compound	space group	theory	remark	me* [m₀]
Ca4PoTe3	Pm-3m	PBEsol	-	0.33
AgCuCdGeSeS3	P1	SOGGA	doubtful: the gap is so narrow that the bands may be inverted	0.06
ZrAuGa	F-43m	r2SCAN	-	0.45
Ga2AlAsSe3	Cm	TASK	-	0.17
Zr2HgI2Br2	C2/m	PBEsol	doubtful	0.53
ScAs3S6	R3m	TASK	-	0.69
ordered Ge0.5Si0.5S2	I-4	HSE06	-	1.06
CuCd2As2O8	P-1	r2SCAN+rVV10	doubtful	4.64
PbLa2SnO6	R3	PBEsol	-	1.59
Ba2GeO4	Fddd	HSE06	-	0.39
ScInZn2Rh2O8	C2/m	HSEsol	-	0.51
LiZn2InO4	I-42m	rMS-RPBEl	-	0.24
MgCdZn2O4	R3m	r2SCAN	-	0.22
Y2LuAlO6	R-3	r2SCAN+D3(BJ)-ATM	-	0.58
NaRhTe2	R-3m	TM	doubtful: the gap is so narrow that the bands may be inverted	0.39
Rb2AsCl5	I4mm	r2SCAN+D4	doubtful	0.83
CsScS2	P-3m1	PBEsol	-	0.52
Al5P3Se3	Pmm2	PBEsol	doubtful	0.37
Ba3In4O9	R3	r2SCAN	-	0.28
Zn2Hg2SeTe3	P3m1	HSE06	-	0.05
ZnInGaHfN4	Pm	optB88-vdW	-	0.15
Be2SSe	I-42d	r2SCAN	doubtful	0.35
PbMoSe4	I41/a	TASK	-	2.08
AgAlSeTe	I212121	LDA	-	0.11
BeMgCd2Te3Se	Cm	r2SCAN	-	0.16
Cd4MgSeTe4	I-4m2	SOGGA	-	0.08
BaSrPt2O6	Amm2	r2SCAN	doubtful	1.60
PbHg2ZnTe4	P-4m2	HISS+SOC	-	0.18
Cs2CaH2F2	I4/mmm	PBEsol	-	0.58
MgHgCdS3	Imm2	mTASK	-	0.26
Mg3HgZn4Te8	P3m1	HSE06	-	0.13
YInSe3	P21/m	r2SCAN	-	0.27